Calculated properties

## chrysoberyl (Al<sub>2</sub>BeO<sub>4</sub>)
DFT-r2SCAN results
calculated band gap volume deformation potential: -12.25 eV
hydrostatic pressure coefficient of E<sub>g</sub>: 51.7 meV per GPa
calculated volume deformation potential of the minimum direct band gap: -12.25 eV

## Mg3Rh2H12 (R3)
DFT-r2SCAN results
calculated band gap volume deformation potential: 4.71 eV
hydrostatic pressure coefficient of E<sub>g</sub>: -104.8 meV per GPa
calculated volume deformation potential of the minimum direct band gap: 4.54 eV

## NiYO<sub>2</sub> (#12)
r2SCAN+U results
calculated band gap volume deformation potential: -0.41 eV
hydrostatic pressure coefficient of E<sub>g</sub>: 3.4 meV per GPa
calculated volume deformation potential of the minimum direct band gap: -0.22 eV
relative increase in magnetic moments upon 1% volume expansion: 0.14 %

## CoGeS3 (C2221)
DFT-r2SCAN results
calculated band gap volume deformation potential: 1.01 eV
hydrostatic pressure coefficient of E<sub>g</sub>: -26.1 meV per GPa
calculated volume deformation potential of the minimum direct band gap: 2.62 eV
relative increase in magnetic moments upon 1% volume expansion: 0.40 %